DFT results

[ωB97M-V//ωB97X-D3(BJ)] loss of NH2 from GeH(NH2)3 to give GeH(NH2)2 in the gas phase (remark: not checked against measurements): 0 K bond dissociation energy = 3.70 eV
[B2GP-PLYP-D3(BJ)//ωB97X-D3(BJ)] cleavage of the InCl–Cl bond in gas-phase InCl2 (remark: not checked against measurements): 0 K bond dissociation energy = 1.76 eV
[CCSD(T)//ωB97X-D3(BJ)] the gas-phase dissociation SiH2F → SiH2 + F (remark: not checked against measurements): 0 K bond dissociation energy = 5.37 eV
[ωB97M-V//ωB97X-D3(BJ)] the gas-phase dissociation C2N2 → NCC + N, parent molecule: cyanogen (remark: not checked against measurements): 0 K bond dissociation energy = 8.63 eV
[PBE0-D3(BJ)//ωB97X-D3(BJ)] loss of CF3 from PH(CF3) to give PH in the gas phase (remark: not checked against measurements): 0 K bond dissociation energy = 2.75 eV
[B2GP-PLYP-D3(BJ)//ωB97X-D3(BJ)] gas-phase dissociation MgHEt → MgH + C2H5 (remark: not checked against measurements): 0 K bond dissociation energy = 2.34 eV
[r2SCAN-D4//ωB97X-D3(BJ)] gas-phase dissociation Mg(OH)(OiPr) → Mg(OH) + OiPr (remark: not checked against measurements): 0 K bond dissociation energy = 3.84 eV
[CCSD(T)//ωB97X-D3(BJ)] the gas-phase dissociation LiI → Li + I (remark: not checked against measurements): 0 K bond dissociation energy = 3.49 eV
[PBE0-D3(BJ)//ωB97X-D3(BJ)] the gas-phase dissociation Mo(NtBu)2Me2 → Mo(NtBu)2Me + CH3 (remark: not checked against measurements): 0 K bond dissociation energy = 2.93 eV
[PBE0-D3(BJ)//ωB97X-D3(BJ)] cleavage of the GeCl2–I bond in gas-phase GeCl2I (remark: not checked against measurements): 0 K bond dissociation energy = 0.94 eV
[B2GP-PLYP-D3(BJ)//ωB97X-D3(BJ)] cleavage of the AlF2–O bond in gas-phase AlOF2 (remark: not checked against measurements): 0 K bond dissociation energy = 4.49 eV
[ωB97M-V//ωB97X-D3(BJ)] cleavage of the VOBr–Br bond in gas-phase VOBr2 (remark: not checked against measurements; unsure, as CCSD(T) disagrees): 0 K bond dissociation energy = 3.13 eV
[ωB97M-V//ωB97X-D3(BJ)] gas-phase dissociation ZnEt2(NMe3) → ZnEt2 + NMe3 (remark: not checked against measurements): 0 K bond dissociation energy = 0.45 eV
[ωB97M-V//ωB97X-D3(BJ)] gas-phase dissociation CF3COMe → CF3C(O)CH2 + H, parent molecule: 1,1,1-trifluoroacetone (remark: not checked against measurements): 0 K bond dissociation energy = 4.06 eV
[B2GP-PLYP-D3(BJ)//ωB97X-D3(BJ)] Ag(PF3)(g) dissociating to Ag(g) and PF3(g) (remark: not checked against measurements): 0 K bond dissociation energy = 0.10 eV
[B2GP-PLYP-D3(BJ)//ωB97X-D3(BJ)] cleavage of the CoI–O bond in gas-phase CoOI (remark: not checked against measurements): 0 K bond dissociation energy = 4.05 eV